Calculated properties

With PBE+U, we obtain for Pd2EuC2 (Fddd) a maximum site-projected spin moment of 6.710 μB.

With r²SCAN, we obtain for V2InAgO6 (P4/mmm) (remark: doubtful) a maximum site-projected spin moment of 0.756 μB.